{"compound": "SbP5", "space_group": "P21/m", "system": "(001) surface, 5.4 Å film", "method": "HSE06", "calculated energy gap [eV]": 1.20}